Within r2SCAN+rVV10, NdVO₃ (#221) (under 3 GPa pressure) is found to have a magnetization M of 1.00 μB/atom.

FeNiO2 (P3m1) (-3.6% biaxial strain in the (0001) plane) was studied in DFT-PBE (remark: doubtful), where its magnetization M equals 1.15 μB/atom.

Within DFT (LDA), HfZrVS₆ (#156) is found to have a magnetization M of 0.11 μB/atom.

Fe₂CoPd (#123) was studied in DFT-PBE, where its magnetization M equals 1.94 μB/atom.

MnFeNi₂ (#47) (-1.5% isotropic strain within the (010) plane) was studied in DFT-PBEsol, where its magnetization M equals 0.00 μB/atom.

Within DFT-PBEsol, CoFe (#166) is found to have a magnetization M of 2.00 μB/atom. As measured, CoFe (Pm-3m) has a saturation moment per atom of 2.42 μB (ordered alloy).

Within DFT-PBE, a 2D form of CrTe₂ (ε_yy = +4%, other strain components zero, y in-plane and ⊥ shortest lattice vector) is found to have a magnetization M of 0.80 μB/atom.

Within DFT-PBEsol, MnCoPt₆ (#123) ([001], [100] shear strain component = +6.75%) is found to have a magnetization M of 0.90 μB/atom.

Within PW91, CoMn (#164) (remark: doubtful) is found to have a magnetization M of 0.29 μB/atom.

Within DFT-PBE, HfZrVTe₆ (#156) (+1.5% [11̄00] uniaxial strain) is found to have a magnetization M of 0.14 μB/atom.

Within DFT-PBE, CsTiBr₃ (#194) (uniaxial [11̄00] strain of +3%, laterally clamped) is found to have a magnetization M of 0.30 μB/atom.

SbFeO₂F₂ (#15) (+2% (100) biaxial strain, out-of-plane dimension fixed) was studied in DFT (LDA), where its magnetization M equals 0.00 μB/atom.

L12 PtNi3 (Pm-3m) (on the lattice of PtCu3) was studied in DFT (r2SCAN), where its magnetization M equals 0.72 μB/atom. Measurements on unstrained PtNi3 (Cu3Au type (L1_2), ordered, Pm-3m) find a saturation moment per atom of 0.38 μB (annealed, ordered; extrapolated to 0 K).

Within LDA (VWN), CaMnO2 (I41/amd) is found to have a magnetization M of 0.00 μB/atom.

L12 MnZn₃ (#221) was studied in DFT-PBE (remark: not the ground state), where its magnetization M equals 0.66 μB/atom.

Within PW91, fcc Co (uniaxial [111] strain of +1.5%, laterally clamped) is found to have a magnetization M of 1.66 μB/atom. In experiments on unstrained Co (β, Fm-3m), the saturation moment per atom is 1.751 μB.